DFT results

Task: estimate the r2SCAN+rVV10 result for a neutral La vacancy in La2RhNi8Al in Cmmm (36-atom cell, from the pure elements).
Answer: E$_{form}$ 4.91 eV